r2SCAN+rVV10 with HSE06 band edges predicts that a Rb-on-In antisite in cesium rubidium indium phosphide (Cs2RbInP2) in #72 (optimal growth conditions for forming the defect) (remark: further charges may be stable) has an E_form (EF at midgap) of 2.16 eV. r2SCAN+rVV10 with HSE06 band edges predicts that a Mg monovacancy in Mg3SSe2 in #9 (at (0.02, 0.42, 0.01) on Wyckoff site 4a, growth optimized to form this defect) (remark: further charges may be stable) has an E_form (EF at midgap) of 1.86 eV. r2SCAN with HSE06 band edges gives interstitial Zn in wurtzite ZnSe in P63mc (in the growth that favours it most) (remark: further charges may be stable) an E_form (EF at midgap) of 2.08 eV. r2SCAN with HSE06 band edges gives a Hf monovacancy in hafnium tin oxide (HfSnO4) in #65 (optimal growth conditions for forming the defect) an E_form (EF at midgap) of 7.05 eV.